{"compound": "pristine Cu2O(111)", "system": "ordered monolayer of the carboxylic acid C11H5F17O2 (R-COOH → RCOO* + H*, R = 1H,1H,2H,2H-perfluorodecyl, H* on a surface anion), grafting density 3.23 molecules/nm², 1 per simulation cell", "method": "optB88-vdW on rev-vdW-DF2 geometries", "remark": "not checked against measurements; a non-stoichiometric surface may be more stable; includes a rearrangement of the surface", "average reaction energy per adsorbate (uncoated surface and gas as reference, negative = favourable) [eV]": -2.80}